First-principles data

SiC [C2/m], O-for-C substitution (OC), sublattice concentration 1/14 / PBE+D3(BJ) / lattice constant a: 3.780 Å / lattice constant b: 9.647 Å / lattice constant c: 3.119 Å / mean distance from the doped site to its nearest neighbour: 1.492 Å / change in volume per atom: -0.850 %
Te<sub>5</sub>Se [C2] / PBE / lattice constant a: 13.85 Å / lattice constant b: 4.547 Å / lattice constant c: 7.701 Å / density: 5.860 g/cm³ / mean distance to the nearest neighbour: 2.776 Å / β of the conventional cell: 123.1 °
C<sub>2</sub>Si<sub>3</sub> [Cm], B-for-Si substitution (BSi) (site 2 of 6), 4.17% B-doped / PBEsol / lattice constant a: 16.94 Å / lattice constant b: 3.119 Å / lattice constant c: 4.593 Å / mean distance from the doped site to its nearest neighbour: 1.663 Å / change in volume per atom: -1.932 %
ZnMg<sub>2</sub>O<sub>3</sub> [P-3m1], N-for-O substitution (NO) (next to 3 Mg and 3 Zn), sublattice concentration 1/12 / PBE / lattice constant a: 3.029 Å / lattice constant c: 7.446 Å / mean distance from the doped site to its 6 nearest neighbours: 2.140 Å / change in volume per atom: 0.603 %